Calculations on SrMg₂PAs in P3m1, #156 with GLLB-SC yield a hole eff. mass (directional harmonic avg.) of 0.378 m_e. With HLE16, we obtain for MgBi₂O₆ in C2/m, #12 (remark: doubtful) a hole eff. mass (directional harmonic avg.) of 5.848 m_e. Calculations on CaHOAt in C2/m, #12 with AM05 yield a hole eff. mass (directional harmonic avg.) of 0.683 m_e. Calculations on Li3SbSe3S in Cm with PBEsol (remark: doubtful) yield a hole eff. mass (directional harmonic avg.) of 0.633 m_e.